Computed values

Pb3CdTe4 [R-3m] / MACE-MPA-0 (machine-learned potential) / atomic volume 34 A^3/atom
Ge3Si [P-4m2], (100)-oriented surface, slab thickness 5.9 Å, H-passivated / DFT-PBEsol / distance between the slab's top and bottom atomic planes, not counting H 3.941 Å / d_min (non-H atoms only) 2.390 Å